Simulation summary

At the EV93 level, Y2Pt6Al [C2/m] shows an electronic DOS in a window of about ±0.2 eV centered on the Fermi energy of 0.434 states/eV per atom.
At the DFT-r2SCAN level, a slab model of the (001) surface of Mg$_{2}$Zr$_{2}$Zn (roughly 10 angstroms thick, using the ordered phase's crystallographic axes, outermost magnesium atoms replaced by indium) shows an electronic DOS in a window of about ±0.2 eV centered on the Fermi energy of 1.144 states/eV per atom.